{"compound": "Ni8Ge", "space_group": "I4/mmm", "system": "neutral Ni vacancy (next to 1 Ge and 11 Ni), 27-atom cell, Ge-rich", "method": "r²SCAN", "formation energy [eV]": 1.5}
{"compound": "MnCoSn4", "space_group": "C2/m", "system": "Fe substituting for Co, 1 in 4", "method": "PBEsol", "remark": "doubtful", "substitution energy [eV]": 0.2}
{"compound": "VRuIrGa", "space_group": "F-43m", "system": "(110) surface, 4.2 Å film", "method": "BEEF-vdW", "mean density of states in a window of roughly ±0.2 eV centred on EF [states/eV per atom]": 0.663}
{"compound": "ordered PdSe0.25S1.75", "space_group": "R3, #146", "method": "MACE-MPA-0 (machine-learned potential)", "mean atomic volume [Å³/atom]": 18}
{"compound": "intermetallic MoPd6Zn", "space_group": "P4/mmm, #123", "system": "W incorporated on the Mo sublattice, 1 in 4", "method": "HSE06", "substitution energy [eV]": -0.1}
{"compound": "CaZn2TeO6", "space_group": "R3, #146", "system": "F incorporated on the O sublattice (site 1 of 2), 1 in 24", "method": "MS1", "total spin magnetic moment of the cell [μ_B]": 1, "highest spin magnetic moment among all atomic sites [μ_B]": 0.214}
{"compound": "NiSiP2", "space_group": "P-4m2", "system": "neutral Si-on-P antisite, 32-atom cell, from the pure elements", "method": "r²SCAN+rVV10", "formation energy [eV]": 1.1}
{"compound": "K3H2F", "space_group": "I4/mmm, #139", "system": "neutral K vacancy (next to 4 F and 2 H), 30-atom cell, from the pure elements", "method": "mBEEF", "remark": "doubtful: it includes the strain energy of another functional's geometry", "formation energy [eV]": 3.5}
{"compound": "(110)-oriented intermetallic VWSn surface", "space_group": "I4/mmm, #139", "system": "4.5 Å film", "method": "HSE06", "calculated energy gap [eV]": 0.0}
{"compound": "CoPtNi3", "space_group": "R3m", "system": "(11-20) surface, 6.4 Å film", "method": "LDA", "net magnetic moment μ [μB/atom]": 0.8}
{"compound": "cesium gold carbide CsAuC2", "space_group": "P4/mmm, #123", "system": "(110) slab, 16.7 Å film", "method": "HSEsol", "calculated minimum direct energy gap [eV]": 2.654}
{"compound": "HfTa2Mn3", "space_group": "P4/mmm", "method": "PBEsol", "mean atomic volume [Å³/atom]": 14}
{"compound": "intermetallic Co4PtNiAl2", "space_group": "C2/m, #12", "system": "neutral Co vacancy (next to 4 Al, 4 Co, 3 Ni and 1 Pt), 32-atom cell, from the pure elements", "method": "MACE-MPA-0 (machine-learned potential)", "formation energy [eV]": 1.2}
{"compound": "magnesium zinc oxide Mg4Zn3O7", "space_group": "R3m, #160", "system": "Ag incorporated on the Mg sublattice (site 3 of 4), 8.33% Ag", "method": "PBEsol", "total spin magnetic moment of the cell [μ_B]": 1, "highest spin magnetic moment among all atomic sites [μ_B]": 0.378}
{"compound": "(010)-oriented Ga5NPAs3 surface", "space_group": "Cm, #8", "system": "3.8 Å film", "method": "HSE06", "calculated minimum direct energy gap [eV]": 2.825}
{"compound": "In8P7Sb", "space_group": "R3m", "system": "neutral Sb-on-P antisite (site 2 of 7), 48-atom cell", "method": "HSE06", "calculated energy gap between occupied and unoccupied states [eV]": 0.112}